Calculated properties

Within PBE, rutile NbO2 (space group P42/mnm) is found to have a heat of formation of -2.51 eV per atom. As measured, it has a formation enthalpy of -797 kJ/mol (rutile type).